Computed values

[HSE06+D3(BJ)] MoW2Ta2S10 (Cm, No. 8), nanosheet, 1 layer thick: electron affinity (EA) = 5.59 eV
[r2SCAN+SOC] AlAgAu2 (P4/mmm, No. 123), neutral V_Ag center, calculated in a cell of 32 atoms: average DOS within approximately ±0.4 eV of the Fermi level = 0.273 states/eV per atom